Compound	Case	Functional	Remark	Isotropic ¹⁴N hyperfine coupling a [MHz]	Axial ¹⁴N hyperfine coupling b (A∥ = a + 2b) [MHz]
w-aluminum nitride	complex of Si replacing Al and Y replacing Al (SiAl–YAl), charge 0, spin 1/2, about C1 symmetry, nucleus: N with 1 Si at 1.82 Å and 3 Al at 1.90 to 1.93 Å, 1.82 Å from the atom with the most spin	r2SCAN on HSE06 geometries	in a test radical the isotropic part was over 25% off the all-electron value	35.9	1.74